Simulation summary

Within PBEsol, lead incorporated on the indium sublattice in trigonal Ni₃AuInBi (P3m1, trigonal) (1 out of 6) is found to have a density of electronic states g(E) within roughly 0.4 eV on either side of the Fermi level of 0.559 states/eV per atom.
Within OFR2, lithium incorporated on the copper sublattice (site 6 of 7) in trigonal Pt₅Cu₇ (P3m1, trigonal) (with 14.3% lithium) is found to have a density of electronic states g(E) within roughly 0.4 eV on either side of the Fermi level of 0.490 states/eV per atom.